Simulation summary

When Mn₂CoNiSi₂ (space group No. 26) (1/1 superlattice) is calculated with r2SCAN, the formation energy from the elements is -0.50 eV per atom.